| Compound | Case | Method | Remark | Energy of the segregated solute minus that of the solute on a substitutional site in bulk Mo [eV] |
|---|---|---|---|---|
| Pt segregated at the Σ9 (114)[1-10] symmetric tilt grain boundary in bcc Mo | Mo-site substitution, d = 1.5 Å from the GB plane, GB area per solute 0.84 nm² | r2SCAN meta-GGA | this method missed its lab check | -1.08 |